DFT results

At the DFT-r2SCAN level, Hf2VWNi2Si6 [Cm] shows a mean bond length between the V site and its 10 nearest neighbours of 2.558 angstrom.